PBEsol ΔSCF on r2SCAN+rVV10 geometries predicts that a surface Si atom (bonded to Br and 3 Si; 2.1 Å below the surface's top heavy atom; one of 8 alike) of Br–Si(100)(2×1) with one Si–Br bond per dimer atom (remark: its lab check passed, but had no case like this) has a core-level Si 2p3/2 binding energy (from the vacuum level, calibrated to one measured line) of 105.45 eV and a core-level Si 2p3/2 binding-energy shift (relative to the substrate's own line) of 0.70 eV.
ωB97X-D3(BJ) gives gaseous MoBr(CO)3⁺ (triplet, cation of: bromotricarbonylmolybdenum) a lowest Hirshfeld spin population on one carbonyl ligand of 0.11 and a highest Hirshfeld spin population on one carbonyl ligand of 0.20.